Calculated properties

AgMg2InTe4 in I-4, light: sun, lifetime: 1, gap: HSE06, bands: semilocal
functional: HSE06, with r2SCAN's spin-orbit correction
theoretical band gap in the cell: 1.69 eV

Ga5AlAs6 in P6_3cm, light: sun, lifetime: 1, gap: HSE06, bands: semilocal
functional: HSE06, with r2SCAN's spin-orbit correction
theoretical band gap in the cell: 1.41 eV

Rb7K2Pt2C4I5 in C2/m, light: sun, lifetime: 1, gap: HSE06, bands: semilocal
functional: HSE06, with r2SCAN's spin-orbit correction
theoretical band gap in the cell: 1.55 eV

TeS7 in P2_1/c, light: 450, lifetime: 1, gap: HSE06, bands: semilocal, shift: -0.15
functional: HSE06, with r2SCAN's spin-orbit correction and a shift set by hand
remark: with an input set by hand
theoretical band gap in the cell: 2.39 eV

In12P10S3 in R3, light: lamp, lifetime: 1, gap: HSE06, bands: semilocal
functional: HSE06, with r2SCAN's spin-orbit correction
theoretical band gap in the cell: 1.54 eV

TlPb2O2I in P2_1/m, light: 405, lifetime: 1, gap: HSE06, bands: semilocal
functional: HSE06, with r2SCAN's spin-orbit correction
theoretical band gap in the cell: 2.63 eV

LiCu5Al6Te12 in C2, light: 520, lifetime: 1, gap: HSE06, bands: semilocal, shift: 0.12
functional: HSE06, with r2SCAN's spin-orbit correction and a shift set by hand
remark: with an input set by hand
theoretical band gap in the cell: 2.30 eV

TeS2 in Ama2, light: 520, lifetime: 1, gap: HSE06, bands: semilocal, shift: -0.32
functional: HSE06, with r2SCAN's spin-orbit correction and a shift set by hand
remark: with an input set by hand
theoretical band gap in the cell: 1.92 eV